Computed values

Calculations on a coherent rutile TiO$_2$/GeO$_2$ multilayer with periodic (100) stacking (1 and 1 cation planes in turn, stress-free) with GGA-PBEsol (remark: not checked against measurements) yield an energy relative to 0.5 rutile TiO2 + 0.5 rutile GeO2 of 9.0 meV per formula unit.